Computed values

GaN, complex formed by a Mn-on-Ga substitution and an In-on-Ga substitution, charge +2, spin 1, about C1 symmetry, nucleus: Mn with 4 N at 1.78 to 1.82 Å, part of the defect and with the most spin by HSE06 (remark: transition-metal guests' couplings missed their lab check; the orbital term is left out, and may be large) → smallest-magnitude principal value of the ⁵⁵Mn hyperfine tensor -66.7 MHz, intermediate-magnitude principal value of the ⁵⁵Mn hyperfine tensor -71.0 MHz, ⁵⁵Mn principal hyperfine coupling constant (largest in magnitude) -75.1 MHz, core-polarization contribution to the ⁵⁵Mn isotropic hyperfine constant -274 MHz